First-principles data

crystal, symmetry, system, method, mean atomic volume [Å3/atom]
InAlO3, R32, -, MACE-MPA-0 (machine-learned potential), 10.8
InGaPSb, R3m, +3% uniaxial strain along [11-20], SevenNet-l3i5 (machine-learned potential), 28.5